First-principles data

one-shot HSE06 on r²SCAN+rVV10 orbitals and geometries predicts that a freestanding MgO thin film with (110) surfaces and 10 cation layers derived from the Fm-3m rocksalt structure (2×2 supercell, 1 NH₃ adsorbed on each surface per 50 Å² cell) (remark: this method missed its lab check; sensitive to the arrangement of H; the k-mesh can miss a band edge) has an ionisation potential from the bulk valence band maximum averaged over the two faces of 6.54 eV. r²SCAN+rVV10 predicts that a slab model of the orthorhombic Pca21 HfO₂ (011) surface (free-standing, 8 cation layers) (polar c axis, 1 × (3 O → 2 N) per 37 Å² cell on each surface) (remark: not checked against measurements; the k-mesh can miss a band edge) has an ionization potential (IP) on the positive-polarization side of 4.40 eV, an ionization energy of the negative polar surface of 5.56 eV, an electron affinity (positive polarization face) of 1.99 eV, an electron affinity E_vac − EC on the side with negative bound polarization charge of 3.15 eV and a calculated Eg (counting any surface states) of 2.41 eV. r²SCAN+rVV10 predicts that a vacuum-separated Hf₀.₅Zr₀.₅O₂ (100) slab containing 6 cation planes and constructed from the nonpolar orthorhombic structure (space group Pbcn) (bare slab biaxially strained by -1.5%, Hf and Zr on alternating cation planes, indices based on a 4.9 × 5.7 × 5.2 Å unit cell) (remark: the same calculation in HSE06 missed its lab check; it may have no barrier to the lower form; only metastable; the k-mesh can miss a band edge) has an IE from the bulk valence band edge (higher-E_vac face) of 8.34 eV and an E_vac − E_VBM(bulk) on the side with the lower vacuum level of 7.90 eV. r²SCAN+rVV10 gives an unsupported (101̄0) nanosheet of 6 cation layers taken from the wurtzite polymorph of ZnO (P6_3mc) (2×1 supercell, 1 H₂O adsorbed on each surface per 34 Å² cell) (remark: not checked against measurements; sensitive to the arrangement of H; the k-mesh can miss a band edge) a two-surface average ionization energy (IE) of 5.91 eV, an E_vac − E_CBM averaged over both faces of 4.44 eV and a calculated Eg (counting any surface states) of 1.47 eV. one-shot HSE06 on r²SCAN+rVV10 orbitals and geometries predicts that a freestanding ZrO₂ membrane with (100) faces and 8 cation layers, derived from the tetragonal P42/nmc polymorph (1 O removed from each face of the 37 Å² slab cell with 2 Cl added for each one, indexed using cell edges of 3.6, 3.6 and 5.2 Å) (remark: this method missed its lab check; the k-mesh can miss a band edge) has an ionisation potential from the bulk valence band maximum averaged over the two faces of 9.71 eV. r²SCAN+rVV10 gives an unsupported ultrathin film of alpha-phase Ga₂O₃ (corundum, R3̄c) consisting of 8 cation layers parallel to (011̄2) (3 adsorbed H₂O per face per 27 Å² surface unit cell, indices based on a 5.0 × 5.0 × 13.4 Å unit cell) (remark: not checked against measurements; some molecules are loosely bound and turn easily; sensitive to the arrangement of H; the k-mesh can miss a band edge) a two-surface average ionization energy (IE) of 7.91 eV, an E_vac − E_CBM averaged over both faces of 4.46 eV and a calculated Eg (counting any surface states) of 3.45 eV. HSE06 on r²SCAN+rVV10 geometries predicts that an unsupported (112̄0) nanosheet of 5 cation layers taken from the wurtzite polymorph of AlN (P6_3mc) (uncovered surfaces) (remark: not checked against measurements; the k-mesh can miss a band edge) has a two-surface average ionization energy (IE) of 6.34 eV, an E_vac − E_CBM averaged over both faces of 2.37 eV and a calculated Eg (counting any surface states) of 3.98 eV. r²SCAN+rVV10 predicts that a substrate-free SnO₂ film (tetragonal rutile, P42/mnm) with (100) orientation and 8 layers of cations (uncovered surfaces) (remark: not checked against measurements; the k-mesh can miss a band edge) has a two-surface average ionization energy (IE) of 8.41 eV, an E_vac − E_CBM averaged over both faces of 6.42 eV and a calculated Eg (counting any surface states) of 1.99 eV. r²SCAN+rVV10 predicts that the 6-cation-layer unsupported (001) slab of anatase TiO₂ (space group I41/amd) (uncovered surfaces) (remark: not checked against measurements; the k-mesh can miss a band edge) has a two-surface average ionization energy (IE) of 6.80 eV, an E_vac − E_CBM averaged over both faces of 4.60 eV and a calculated Eg (counting any surface states) of 2.20 eV. one-shot HSE06 on r²SCAN+rVV10 orbitals and geometries gives a free-standing (01-11) film of 6 cation layers cut from hexagonal (P-3m1) La2O3 (indexed on a 3.9 × 3.9 × 6.1 Å cell, 2×1 cell, with 1 NH3 taken up on each face per 55 Å² cell) (remark: not checked against measurements; sensitive to the arrangement of H; the k-mesh can miss a band edge) a two-surface average ionization energy (IE) of 5.49 eV, an E_vac − E_CBM averaged over both faces of 0.98 eV and a calculated Eg (counting any surface states) of 4.50 eV.